DFT results

According to EAM (force field), CoNi2Pt in P2/m has a bulk modulus of 201 GPa.
At the DFT (PBE) level, NbTiCSi in P4/mmm (at 3 GPa) shows a lattice constant a of 3.329 Å, a lattice constant c of 4.864 Å, a density of 5.572 g/cm³, a mean distance to the nearest neighbour of 2.354 Å, a shortest distance from Si to its first shell of neighbours of 2.354 Å and a longest distance from Si to its first shell of neighbours of 2.432 Å.
According to DFT (r2SCAN), wurtzite lithium fluoride has an energy relative to the rocksalt structure of 37.04 meV/atom.
At the vdW-DF-cx level, W2HfVS8 in Pmm2 shows a density of states within about 0.4 eV of the Fermi level of 0.472 states/eV per atom.
According to DFT (r2SCAN), Cu3PdN in Pm-3m has a volume of 11.4 Å³ per atom.
As measured, GaP0.5As0.5 (alloy, F-43m) has a smallest direct gap of 2.04 eV (polycrystal, 1e+17 carriers per cm³, 300 K, electroreflectance). According to hybrid DFT (HSE06), Ga2PAs in P3m1 has a calculated smallest direct gap of 1.605 eV.
At the DFT (PBEsol) level, LaYPt4Ga4 in P4mm ((001) in-plane biaxial strain of +1%) shows a strain normal to the (001) plane of -1.390 %.
According to DFT (PBEsol), In3ScO6 in R3 (remark: doubtful) has a hole mass (harmonic mean over directions) of 1.975 m_e.